Ag$_{3}$BiS$_{3}$ (R$\bar{3}$) was studied in r²SCAN, where its electric field gradient V$_{zz}$ at S equals -5.06 ×10²¹ V/m², its S quadrupolar asymmetry parameter η$_{Q}$ equals 0.55, its absolute value of the nuclear quadrupole coupling constant of sulfur equals 8.48 MHz and its frequency of the uppermost S NQR line equals 4.45 MHz.